Simulation summary

crystal; space group; case; method; result
MgHg3ZnTe5; R3m; +1.2% uniaxial strain along [11-20]; HISS; calculated bandgap energy 0.82 eV
Al₂NP; Pmn2₁; -1.5% biaxial strain in the (001) plane; rMS-RPBEl; "E_strained − E_unstrained 6.468 meV/atom; direction-averaged in-plane stress σip (positive for tension) -4.617 GPa"
InGa3Al2Sb6; Cm; -; r2SCAN; volume 30.1 Å³ per atom
BeCd₄Te₅; I4̄; at 2 GPa; HSE06; calculated bandgap energy 2.08 eV